Calculated properties

[rev-vdW-DF2] supported Re_2 cluster on a single layer of MoSe₂, most stable cluster geometry obtained, surface reaction not included (remark: the same calculation in r2SCAN+rVV10 missed its lab check; rests on an intact structure that is metastable against reacting with the surface): binding energy per atom against isolated adatoms (positive if bound) = 1.74 eV, energy to detach one atom as an isolated adatom = 3.49 eV, energy per atom relative to the bulk metal = 4.95 eV, binding energy per atom against free atoms (positive if bound) = 3.13 eV
[r2SCAN meta-GGA] 2H-tungsten disulphide (P6₃/mmc, No. 194), H at an interstitial site complexed with a N-for-S substitution (Hᵢ–N_S), 2H polytype, at the measured lattice, charge 0, C3v symmetry, atom: the defect's H, with 1 N as neighbours: single-atom (Einstein) wavenumber (stiffest axis, with all other atoms held) = 3348 cm-1, single-atom (Einstein) wavenumber (middle axis, with all other atoms held) = 877 cm-1, single-atom (Einstein) wavenumber (softest axis, with all other atoms held) = 870 cm-1
[RPBE//rev-vdW-DF2] reaction Hf(MeCp)2(CH3)* → Hf(MeCp)2* + CH3* on Hf/N-terminated HfN(100): activation barrier from the adsorbed reactant = 0.54 eV
[HSE06 on r2SCAN geometries] amorphous InGaZnO4 of low density (5.53 g/cm³), Zn atom (bonded to 5 O; to 4 O without the defect; 3.85 Å from the defect) at an O vacancy (charge +2; the missing O was bonded to 1 In, 1 Ga and 2 Zn; nearest metals Zn at 1.5 Å, Ga at 2.3 Å, In at 2.4 Å, Ga at 3.2 Å and Zn at 3.3 Å) (remark: such values missed their lab check; a learned potential made the glass; the sign means little, as η is near 1): quadrupole coupling C_Q of ⁶⁷Zn = -14.4 MHz
[rev-vdW-DF2 with HSE06 band edges] zinc-blende BP (F-43m), Cd on B's site, with the pure elements as reservoirs (remark: not converged with the cell's size; not checked against measurements): formation energy with Fermi level in mid gap = 5.28 eV, most stable charge with Fermi level in mid gap = -1 e
[r2SCAN+rVV10] short-circuited Ru(0001)/wurtzite AlN(0001)/Ru(0001) capacitor, 8 cation planes thick, hcp Ru strained to fit the film, abrupt single-domain model, with 2/3 N added for each outermost cation at its top interface, polarized toward the top interface, planes counted from the interface that the polarization points away from (remark: not checked against measurements): density of states at the Fermi level in cation plane 7 = 0.0014 per eV per cation, density of states at the Fermi level in cation plane 8 = 0.012 per eV per cation
[r2SCAN meta-GGA] CdTe (F-43m) with As on 3.12% of the Te sites (4.5×10²⁰ cm⁻³), periodic array of neutral dopants, at the undoped r2SCAN+rVV10 lattice, no spin-orbit coupling (remark: not checked against measurements): Fermi level below the valence band edge (undoped host with as many holes in rigid bands) = 0.126 eV, density of states at the Fermi level (undoped host with as many holes in rigid bands) = 5.4e+21 per eV per cm³
[GGA-PBEsol] diffusion of Mo along the Ru(0001)–TiN(111) coincidence boundary, TiN being Ti-terminated, commensurate 16:13 interface supercell, rotated 13.9°, TiN strained 0.3%/0.3% (remark: the same calculation in r2SCAN missed its lab check; an idealized interface): activation energy including any defect formation (along [2-1-10]) = 4.50 eV, activation energy including any defect formation (along [01-10]) = 4.50 eV, activation energy in the easiest direction minus the bulk's = -1.05 eV, activation energy in the easiest direction minus the bulk's, plus the segregation energy = -1.16 eV
[RPBE on r2SCAN geometries] TaC (Fm-3m), Os on C's site, rich limits set by the pure elements or spontaneous vacancies, ignoring other compounds (remark: not checked against measurements): solution energy (Ta-rich, Os from bulk Os) = 6.21 eV, solution energy (C-rich, Os from bulk Os) = 6.62 eV
[HSE06-D3(BJ)//r2SCAN+rVV10] clean (110) facet of GaSb, etch step *GaBr + HBr(g) → *GaBr-Br + H (on 1 Sb), where Br is shared with Ga (HBr splitting its H-Br bond; once the site has reacted with 1 HBr), supercell cross-section 1.58 nm² (remark: not checked against measurements; a barrierless path may exist; a higher saddle may lie on the way; the molecule first splits at other atoms; the saddle covers only a later part of the step): activation barrier (from the start of the path) = 1.04 eV, transition-state energy (relative to the separated reactants) = -0.23 eV
[RPBE//rev-vdW-DF2] the reaction Sc(Me-amd)Cp2* → Sc(CH3NC(CH3)NCH2)Cp2* + H* on Al/Sc-terminated Al3Sc(111) precovered with 10.3 Sc per nm², 2.03 nm² cell, Me-amd: N,N'-dimethylacetamidinate (remark: further bonds break past the saddle): energy of the transition state relative to the gas-phase reactant = -1.13 eV
[DD-RSH-CAM] cubic ordered In₀.₇₅Al₀.₂₅As (P4̄3m, No. 215), Rh-for-In substitution (Rh_In), ordered alloy (remark: spin-orbit coupling matters here, and is left out; less sure for a partly filled d or f shell): transition level above valence band (0/-1) = 0.76 eV, transition level below conduction band (0/-1) = 0.39 eV
[HSE06 + one-dimensional multiphonon theory] baddeleyite-type hafnium dioxide, O monovacancy complexed with a Ba-for-Hf substitution (V_O–Ba_Hf), on O bonded to 3 Hf at 2.08 Å on average, magnetization 0 μB per cell at charge 0 and 1 μB per cell at charge -1 (remark: from an extrapolated curve; such values missed their lab check badly, and real capture can be far faster): direct multiphonon capture cross-section at 300 K (electron capture at charge 0) = 5e-15 cm², direct multiphonon capture cross-section at 150 K (electron capture at charge 0) = 6.7e-15 cm², direct multiphonon capture cross-section at 450 K (electron capture at charge 0) = 4.1e-15 cm², direct multiphonon capture coefficient at 300 K (electron capture at charge 0) = 4.7e-08 cm³/s, activation energy of the capture cross-section near 300 K (electron capture at charge 0) = -0.01 eV
[RPBE//rev-vdW-DF2] the reaction Sc(acac)3(g) + SiH3N(CH3)2(g) → ScSi(s) + 9/4 CH3C(O)CHCCH2(g) + CH3NCH2(g) + 15/4 CO(g) + 23/4 H2(g), acac: acetylacetonate (remark: this method missed its lab check, putting depositions too far uphill): electronic reaction energy = 14.18 eV, reaction free energy with each gas at 1 bar (200 °C) = 5.12 eV, reaction free energy with each gas at 1 bar (300 °C) = 3.54 eV, reaction free energy with each gas at 1 bar (400 °C) = 1.96 eV
[r2SCAN meta-GGA] wurtzite gallium(III) nitride, F-for-N substitution complexed with a Be-for-Ga substitution (F_N–Be_Ga), charge +1, Cs symmetry, atom: the defect's Be, with 3 N as neighbours: on-site force constant (stiffest axis, with all other atoms held) = 15.3 eV/Å², on-site force constant (middle axis, with all other atoms held) = 14.4 eV/Å², on-site force constant (softest axis, with all other atoms held) = 8.51 eV/Å²
[r2SCAN meta-GGA] substitutional Zn on the Ni sublattice at the Σ9 (221)/[11̄0] STGB in CsCl-type NiAl, Ni substitutional site, 2.8 Å off the boundary plane, 1 solute/0.74 nm² (remark: not checked against measurements): segregation energy from a substitutional site in bulk NiAl (negative if bound) = -0.42 eV
[LAK on r2SCAN geometries] amorphous phase of In-Ga-Zn-O with 3:1:1 cation stoichiometry, O atom (bonded to 3 In and 1 Ga; 3.13 Å from the defect) at an O vacancy holding one H (charge -1; as H on metal; the missing O was bonded to 2 In and 2 Zn; nearest metals Zn at 1.7 Å, Zn at 1.9 Å, In at 2.4 Å, Zn at 2.5 Å and Ga at 3.2 Å) (remark: such values missed their lab check; a learned potential made the glass; it may ionize in a larger cell; metals trap two of the electrons, and in HSE06 such forms are almost never as stable as charge +1; includes a lasting rearrangement of the glass; the sign means little, as η is near 1): quadrupole coupling C_Q of ¹⁷O = 2.67 MHz
[r2SCAN meta-GGA] amorphous phase of In-Ga-Zn-O with 5:1:6 cation stoichiometry, 11 non-hydroxyl O atoms (those within 4 Å of the defect) at interstitial H (charge -1; as a hydroxyl; nearest metals Zn at 2.5 Å, Zn at 2.6 Å, Ga at 2.6 Å, Zn at 2.7 Å and Zn at 3.0 Å) (remark: not checked against measurements; a learned potential made the glass; it may ionize in a larger cell; metals trap two of the electrons, and in HSE06 such forms are almost never as stable as charge +1; includes a lasting rearrangement of the glass; without the cell's charged background, about 0.2 eV higher per unit of positive charge): mean initial-state O 1s binding-energy shift (relative to the same atoms without the defect) = -0.05 eV
[r2SCAN ΔSCF] zincblende aluminium arsenide, Al monovacancy complexed with an O-for-As substitution (V_Al–O_As), charge -2, atom: As with 3 Al at 2.40 to 2.41 Å, 2.2 Å from the defect (remark: such values missed their lab check; one k-point can split like atoms by about 0.3 eV): core-level As 3d binding-energy shift (relative to the perfect crystal) = -1.49 eV, initial-state part of the As 3d shift (relative to the perfect crystal) = -1.43 eV, final-state (screening) part of the As 3d shift (relative to the perfect crystal) = -0.06 eV
[PBE0-D3(BJ)/SMD//B3LYP-D4] H₃O⁺-mediated Ge–O bond hydrolysis in Ge(OGeH₃)₂(OH)–OGeH₃ (GeO₂ cluster model) in aqueous solution, with 3 extra explicit water molecules and 1 M etchant, via an associative route (remark: this method missed its lab check; probably too high, as the hydronium must stay beside the bond): Gibbs energy barrier at 25 °C (largest rise from the reactants or any minimum reached first) = 46.0 kJ/mol, log10 of the Eyring rate per bond in s⁻¹ (25 °C, 1 mol/L of etchant) = 4.7
[ωB97M-V/SMD//B3LYP-D4] the transition state in the aqueous cleavage of the Si-Si bond of SiH3-SiH3 (a cluster model of silicon) by HF2⁻, 6 further explicit waters, etchant at 1 mol/L, direct path with no adduct; at this point: Si-F forms, Si-Si breaks and 2 H transfers: Si-Si Wiberg bond order (bond to the leaving group) = 0.12, intrinsic atomic orbital charge on the central Si = 1.02 e, intrinsic atomic orbital charge on the leaving Si = -0.08 e, Si-F Wiberg bond order (forming bond) = 0.57
[binary-encounter-Bethe (BEB) theory on G0W0 levels//ωB97X-D3(BJ)] gaseous Ti(OMe)2, name: dimethoxotitanium (remark: not checked against measurements): total electron-impact ionization cross section at 8 eV = 0.203 Å², total electron-impact ionization cross section at 10 eV = 0.563 Å², total electron-impact ionization cross section at 12 eV = 1.40 Å², total electron-impact ionization cross section at 15 eV = 2.81 Å², total electron-impact ionization cross section at 20 eV = 5.80 Å², total electron-impact ionization cross section at 30 eV = 9.95 Å²
[PBEsol on r2SCAN geometries] amorphous HfO₂ with one added Pd atom, ground-state site in each structural model, averaged over models (remark: not checked against measurements; a learned potential made the glass): transition level above valence band (+2/0) = 1.51 eV
[r2SCAN on HSE06 geometries] C-type yttrium(III) oxide, Si-for-Y substitution complexed with a Si-for-Y substitution (Si_Y–Si_Y), charge +1, spin 1/2, on the Y site with 6 O at a mean 2.28 Å and the Y site with 6 O at a mean 2.28 Å, about C1 symmetry, nucleus: Y with 6 O at 2.25 to 2.81 Å, 3.82 Å from the atom with the most spin (remark: this charge is never the stable one): net spin on the atom (in its Voronoi cell) = 0.205 electrons
[rev-vdW-DF2] ligand-loss step in which adsorbed Al(N(CH₃)₂)(EtCp) sheds its N(CH₃)₂ ligand, which stays adsorbed, leaving Al(EtCp)*, on the RuAl(110) surface terminated by both Al and Ru: Al-N distance in the transition state (breaking bond) = 2.55 Å, magnitude of the transition state's imaginary frequency (rigid slab) = 46 cm-1, net Bader charge on the adsorbate in the transition state = 0.22 e, zero-point correction to the forward barrier = -0.05 eV
[r2SCAN meta-GGA] non-crystalline In-Zn oxide of metal composition In:Zn = 2:1, O atom (bonded to 3 In and 1 Zn at 2.11 to 2.16 Å), non-defective cell, melt-quench realization 3 (remark: such values missed their lab check; a learned potential made the glass): quadrupole coupling C_Q of ¹⁷O = -2.27 MHz, field-gradient asymmetry η = 0.66
[ωB97M-V/SMD//B3LYP-D4] HF₂⁻ attack on a Si(OH)₂F-OSiH₃ cluster representing SiO₂ with Si–O bond rupture in aqueous medium, with 2 extra explicit water molecules and 1 M etchant, via an associative route (remark: this method missed its lab check): electronic energy of the reactant complex relative to the separated reactants = -54.7 kJ/mol, electronic energy of the first transition state relative to the separated reactants (Si-F forms) = -40.9 kJ/mol, electronic energy of the first intermediate relative to the separated reactants (adduct) = -62.3 kJ/mol, electronic energy of the second intermediate relative to the separated reactants (adduct) = -41.7 kJ/mol, electronic energy of the product complex relative to the separated reactants = -76.5 kJ/mol
[HSE06 on r2SCAN geometries] amorphous phase of In-Ga-Zn-O with 2:1:1 cation stoichiometry, O atom (neighbours Zn at 1.94 Å (which has 4 O), In at 2.05 Å (4 O), In at 2.12 Å (5 O); 2.82 Å from the defect) at an O vacancy with one H 3.2 Å away (charge 0; as H on metal; the missing O was bonded to 2 Ga and 1 Zn; the metals nearest to the vacant site are Ga at 1.8 Å, In at 1.9 Å, Zn at 1.9 Å, Ga at 3.2 Å and Ga at 3.3 Å) (remark: a learned potential made the glass; this form is never the stable one in HSE06): net s spin on the atom (in its PAW sphere) = 0.008 electrons, net p spin on the atom (in its PAW sphere) = 0.086 electrons
[rev-vdW-DF2] HCN(ads) → CN(ads) + H(ads) on Al-terminated Ni₂Al₃(101̄1) (remark: not checked against measurements): reaction energy (each species adsorbed separately) = 0.49 eV
[r2SCAN molecular dynamics] F/Si(100)-(2×1) (two F per dimer, one on each atom), one impact of a neutral 25 eV Kr atom, normal incidence, aimed 0.1 Å from the highest Si atom, on a line passing 0.59 Å from an F 1.5 Å above the top and 0.10 Å from an Si at the top, slab at 0 K, depths below the host's highest atom, negative above it (remark: one trajectory, not a mean): depth of the projectile (at 1.3 fs) = -4.82 Å, depth of the projectile (at 9.8 fs) = -4.17 Å, depth of the projectile (at 18.5 fs) = -3.52 Å, depth of the projectile (at 27.9 fs) = -2.88 Å, depth of the projectile (at 40.4 fs) = -2.23 Å, depth of the projectile (at 54.2 fs) = -1.61 Å
[HSE06 on r2SCAN geometries] amorphous In-Ga oxide (In:Ga = 3:1), In atom (bonded to 5 O; 3.45 Å from the defect) (the higher in coupling of 2 such) at an O vacancy with one H 3.7 Å away (charge -1; as H on metal; the missing O was bonded to 2 In and 1 Ga; the metals nearest to the vacant site are In at 2.0 Å, In at 2.0 Å, In at 3.4 Å, In at 3.4 Å and In at 3.5 Å) (remark: such values missed their lab check, which had only other elements; a learned potential made the glass; metals trap two of the electrons, and in HSE06 such forms are almost never as stable as charge +1): quadrupole coupling C_Q of ¹¹⁵In = 292 MHz
[r2SCAN+rVV10] hydroxylated hexagonal La₂O₃(0001) surface with 10.0 OH/nm², reaction OH* + N2H4 → NHNH2* + H2O (surface group's replacement), periodic surface cell, 1.20 nm² (remark: the saddle may be that of another motion): H-O distance at the transition state (a bond that the reaction forms) = 1.05 Å, La-N distance at the transition state (a bond that the reaction forms) = 2.59 Å, N-H distance at the transition state (a bond that the reaction breaks) = 1.58 Å, La-O distance at the transition state (a bond that the reaction breaks, shorter of two) = 2.82 Å, La-O distance at the transition state (a bond that the reaction breaks, longer of two) = 4.54 Å, lower bound on the transition state's imaginary frequency = 36 cm-1